Formula & Symmetry & System & Functional & Remark & ΔE$_{sub}$ [eV] \\
\hline
vanadium aluminum carbide MAX phase & - & hafnium incorporated on the vanadium sublattice, 1 in 16 & DFT-HSE06 & - & 0.5 \\
Ta2WGe6 & C222 & Ga substituting for Ge (next to 5 Ge, 2 Ta and 3 W), 1 in 24 & DFT (LDA) & doubtful: it includes the strain energy of another functional's geometry & -0.3 \\
SnCu$_{3}$ & #194 & iron incorporated on the tin sublattice, 1 in 6 & r²SCAN+rVV10 & doubtful: it includes the strain energy of another functional's geometry & 0.9 \\
L12 Ni$_{3}$Ge & - & copper incorporated on the germanium sublattice, 1 in 8 & DFT-HSE06 & doubtful & -0.4 \\
indium arsenide (InAs) & - & gold incorporated on the indium sublattice, 1 in 16 & revTPSS & doubtful: it includes the strain energy of another functional's geometry & 1.5 \\
SnGa$_{2}$ZnN$_{4}$ & #25 & vanadium incorporated on the tin sublattice, 1 in 4 & MACE-MPA-0 (machine-learned potential) & - & -1.6 \\
Zn$_{8}$Zr$_{3}$Sc & #156 & tantalum incorporated on the zirconium sublattice (next to 12 Zn and 4 Zr), 1 in 9 & DFT (LDA) & doubtful: it includes the strain energy of another functional's geometry & 0.7 \\
PdIr$_{2}$Zr & #123 & scandium incorporated on the zirconium sublattice, 1 in 8 & DFT-PBEsol & - & 0.3 \\
luzonite (Cu$_{3}$AsS$_{4}$) & - & tellurium incorporated on the arsenic sublattice, 1 in 5 & DFT (LDA) & doubtful: it includes the strain energy of another functional's geometry & 1.2 \\
Zn$_{5}$Cd$_{3}$S$_{5}$Se$_{3}$ & #6 & bismuth incorporated on the selenium sublattice (next to 3 Cd and 1 Zn), 1 in 6 & DFT-r2SCAN & - & 2.9 \\
Zn$_{2}$Au$_{4}$YMg & #166 & lutetium incorporated on the yttrium sublattice, 1 in 4 & SCAN+rVV10 & doubtful: it includes the strain energy of another functional's geometry & 0.3 \\
GaLa$_{2}$Te & #63 & aluminum incorporated on the gallium sublattice, 1 in 8 & PET-OMAD-S (machine-learned potential) & - & 0.6 \\
AlZnNb$_{4}$C$_{2}$ & #187 & zirconium incorporated on the niobium sublattice (site 1 of 2), 1 in 16 & r²SCAN+SOC & - & -0.4 \\
MgSr$_{2}$TeO$_{6}$ & #12 & selenium incorporated on the oxygen sublattice (5-fold site), 1 in 24 & SevenNet-0 (machine-learned potential) & - & 4.7 \\
In2GaSe3 & C2/m & Cd substituting for In (next to 1 In and 3 Se), 1 in 12 & PBEsol+D3(BJ) & doubtful: it includes the strain energy of another functional's geometry & 1.0 \\
Ru$_{3}$HfSc$_{2}$ & #164 & copper incorporated on the ruthenium sublattice (next to 1 Hf and 7 Sc), 1 in 18 & DFT-r2SCAN & - & 0.2 \\
cubic Laves phase Cr$_{2}$Ti & - & rhodium incorporated on the titanium sublattice, 1 in 8 & DFT-PBEsol & - & 0.6 \\
MoKCs$_{2}$F$_{6}$ & #225 & barium incorporated on the cesium sublattice, 1 in 6 & DFT-r2SCAN & - & 0.9 \\
Mo$_{3}$TiSi$_{2}$C$_{6}$ & #156 & zirconium incorporated on the titanium sublattice, 1 in 4 & DFT-r2SCAN & - & 0.5 \\
Sc3Zn4Si2 & P31m & In substituting for Si, 1 in 6 & DFT-HSE06 & - & 1.0 \\
AlBNP & R3m & Zn substituting for Al, 1 in 13 & r²SCAN+rVV10 & - & 2.0 \\
VZr$_{2}$CN$_{2}$ & #156 & manganese incorporated on the vanadium sublattice, 1 in 4 & DFT-r2SCAN & doubtful: it includes the strain energy of another functional's geometry & 1.1 \\
Al$_{3}$La$_{9}$O$_{2}$ & #164 & fluorine incorporated on the oxygen sublattice, 1 in 4 & r²SCAN+D3(BJ)-ATM & - & 0.8 \\
Ga$_{6}$ZrHf & #123 & aluminum incorporated on the gallium sublattice (next to 8 Ga and 4 Hf), 1 in 24 & BLYP & doubtful: it includes the strain energy of another functional's geometry & -0.3 \\
Y$_{8}$Sb$_{3}$Te$_{4}$ & #12 & sulfur incorporated on the tellurium sublattice (site 3 of 3), 1 in 8 & DFT-PBEsol & - & -1.3 \\
In8P5Sb3 & P1 & Te substituting for Sb (site 1 of 3), 1 in 6 & DFT-PBEsol & doubtful: it relaxed to a cell whose proportions differ from the given one's by over 8% & -0.1 \\
AgPd$_{2}$Ca$_{2}$ & #12 & cadmium incorporated on the silver sublattice, 1 in 6 & vdW-DF2 & doubtful: it includes the strain energy of another functional's geometry & -0.2 \\
Al$_{2}$Cu$_{5}$Ni & #70 & mercury incorporated on the aluminum sublattice, 1 in 8 & DFT-PBEsol & - & 1.5 \\
grossite calcium dialuminate & - & germanium incorporated on the oxygen sublattice (site 1 of 4), 1 in 28 & DFT (LDA) & doubtful: it includes the strain energy of another functional's geometry & 9.4 \\
Mo$_{3}$B$_{2}$ & #127 & zinc incorporated on the molybdenum sublattice (6-fold site), 1 in 18 & DFT-PBEsol & - & 2.1 \\
Sc2SbSe & P-6m2 & As substituting for Sb, 1 in 12 & DFT-PBEsol & - & -0.8 \\
SnSi$_{6}$C$_{4}$Ge$_{3}$ & #1 & indium incorporated on the silicon sublattice (site 1 of 6), 1 in 18 & DFT (LDA) & doubtful: it includes the strain energy of another functional's geometry & -0.8 \\